Calculated properties

heavily doped ZnTe (F-43m) with 3.12% substitution of Zn by Na ([Na] = 5.6×10²⁰ cm⁻³), periodic impurity array (q = 0), undoped r2SCAN+rVV10 latt. params., w/o SOC / TASK on r2SCAN geometries (remark: the same calculation in HSE06 missed its lab check) / BM shift (undoped host, RBA, same hole density p) 0.281 eV / optical m* (undoped host, RBA, same hole density p) 0.518 mₑ / unscreened intraband plasma energy ħω_p of the dopant-free host with the Fermi level rigidly shifted to the same hole density 1.22 eV
CdTe (F-43m) with P on 1.56% of the Te sites (2.3×10²⁰ cm⁻³), periodic array of neutral dopants, at the undoped r2SCAN+rVV10 lattice, no spin-orbit coupling / r²SCAN (remark: the same calculation in HSE06 missed its lab check) / BM shift (undoped host, RBA, same hole density p) 0.161 eV / optical m* (undoped host, RBA, same hole density p) 0.599 mₑ / unscreened intraband plasma energy ħω_p of the dopant-free host with the Fermi level rigidly shifted to the same hole density 0.721 eV
InGaZnO4 (R3m) with La on 11.1% of the Zn sites (1.4×10²¹ cm⁻³), crystal with Ga and Zn in separate layers, periodic array of neutral dopants, at the undoped r2SCAN lattice, no spin-orbit coupling / LAK on r2SCAN geometries (remark: the same calculation in HSE06 missed its lab check) / optical bandgap increase with EF raised rigidly in the undoped host bands to give the same electron count 1.323 eV / optical effective mass for the same electron doping modeled by a rigid Fermi-level shift in the undoped host 0.466 mₑ / rigid-band unscreened plasma energy of the pristine host at equal electron density 2.01 eV
GaSb:Ge (F-43m, [Ge] = 1.1×10²¹ cm⁻³, 6.25% of the Sb sublattice), periodic impurity array (q = 0), undoped r2SCAN+rVV10 latt. params., w/o SOC / r²SCAN (remark: the same calculation in HSE06 missed its lab check) / BM shift (undoped host, RBA, same hole density p) 0.711 eV / optical m* (undoped host, RBA, same hole density p) 0.348 mₑ / unscreened intraband plasma energy ħω_p of the dopant-free host with the Fermi level rigidly shifted to the same hole density 2.09 eV
MgZnO2 in space group Pmc2₁ doped to 1.3×10²¹ cm⁻³ with Nb on the Zn sublattice (6.25% of sites), neutral dopants arranged periodically in an ordered alloy, fixed undoped r2SCAN cell, without spin-orbit interaction / HSE06 on r2SCAN geometries (remark: this method missed its lab check) / optical bandgap increase with EF raised rigidly in the undoped host bands to give the same electron count 1.117 eV / optical effective mass for the same electron doping modeled by a rigid Fermi-level shift in the undoped host 0.488 mₑ / rigid-band unscreened plasma energy of the pristine host at equal electron density 1.93 eV
heavily doped CdTe (F-43m) with 3.12% substitution of Cd by Na ([Na] = 4.5×10²⁰ cm⁻³), periodic impurity array (q = 0), undoped r2SCAN+rVV10 latt. params., w/o SOC / TASK on r2SCAN geometries (remark: the same calculation in HSE06 missed its lab check) / absorption-edge blueshift 0.287 eV / hole optical mass 0.662 mₑ / unscreened plasma energy ħω_p 0.970 eV
ZnTe (F-43m) with P on 3.12% of the Te sites (5.6×10²⁰ cm⁻³), periodic array of neutral dopants, at the undoped r2SCAN+rVV10 lattice, no spin-orbit coupling / LAK on r2SCAN geometries (remark: the same calculation in HSE06 missed its lab check) / absorption-edge blueshift 0.249 eV / hole optical mass 0.540 mₑ / unscreened plasma energy ħω_p 1.19 eV
heavily doped InSb (F-43m) with 6.25% substitution of In by Zn ([Zn] = 9.0×10²⁰ cm⁻³), periodic impurity array (q = 0), undoped r2SCAN+rVV10 latt. params., w/o SOC / r²SCAN (remark: the same calculation in HSE06 missed its lab check) / BM shift (undoped host, RBA, same hole density p) 0.615 eV / optical m* (undoped host, RBA, same hole density p) 0.400 mₑ / unscreened intraband plasma energy ħω_p of the dopant-free host with the Fermi level rigidly shifted to the same hole density 1.76 eV
Zn2SnO4 (P4122) with H on 3.12% of the O sites (1.5×10²¹ cm⁻³), periodic array of neutral dopants, site beside 3 Zn and 1 Sn, at the undoped r2SCAN lattice, site symmetry 1, no spin-orbit coupling / LAK on r2SCAN geometries (remark: the same calculation in HSE06 missed its lab check) / optical bandgap increase with EF raised rigidly in the undoped host bands to give the same electron count 1.357 eV / optical effective mass for the same electron doping modeled by a rigid Fermi-level shift in the undoped host 0.466 mₑ / rigid-band unscreened plasma energy of the pristine host at equal electron density 2.14 eV
I-substituted cubic ZnS (F-43m) ([I] = 4.0×10²⁰ cm⁻³, 1.56% of S sites), periodically repeated neutral dopants, lattice constants fixed at the undoped r2SCAN values, no SOC / TASK on r2SCAN geometries (remark: the same calculation in HSE06 missed its lab check) / optical bandgap increase with EF raised rigidly in the undoped host bands to give the same electron count 0.703 eV / optical effective mass for the same electron doping modeled by a rigid Fermi-level shift in the undoped host 0.399 mₑ / rigid-band unscreened plasma energy of the pristine host at equal electron density 1.17 eV
GaAs (F-43m) with Hg on 6.25% of the Ga sites (1.4×10²¹ cm⁻³), periodic array of neutral dopants, at the undoped r2SCAN lattice, no spin-orbit coupling / HSE06 on r2SCAN geometries (remark: this method missed its lab check) / absorption-edge blueshift 0.454 eV / hole optical mass 0.436 mₑ / unscreened plasma energy ħω_p 2.08 eV
chlorine-doped cubic ZnS (space group F-43m), 6.25% S-site substitution, 1.6×10²¹ cm⁻³, periodically repeated neutral dopants, lattice constants fixed at the undoped r2SCAN values, no SOC / HSE06 on r2SCAN geometries (remark: this method missed its lab check; the sampled k-points may miss some valleys) / increase in the optical gap ΔEg,opt (undoped host, equal electron density in jellium) 1.252 eV / electron effective mass from the plasma frequency (undoped host in jellium, same n) 0.462 mₑ / unscreened plasma frequency of the undoped host with the same number of electrons in a jellium background 2.18 eV